Simulation summary

## HfPtSi [Pnma]
PBE results
magnetization M: 0.00 μ_B/atom

## double perovskite Ba2MnWO6 [Fm-3m]
PBE results
magnetization M: 0.00 μ_B/atom

## SrPtAl [Pnma]
r2SCAN results
magnetization M: 0.00 μ_B/atom

## HfOCl [Pmmn]
r2SCAN+rVV10 results
magnetization M: 0.00 μ_B/atom

## Ag<sub>7</sub>Hg<sub>2</sub>Cl<sub>11</sub> [C2/m]
r2SCAN results
magnetization M: 0.00 μ_B/atom

## cubic perovskite BaNbO<sub>3</sub>
r2SCAN results
magnetization M: 0.00 μ_B/atom

## TiAsTe [Immm]
PBE results
magnetization M: 0.00 μ_B/atom

## NaCaRh<sub>2</sub>In<sub>2</sub> [P2<sub>1</sub>/m]
r2SCAN results
magnetization M: 0.00 μ_B/atom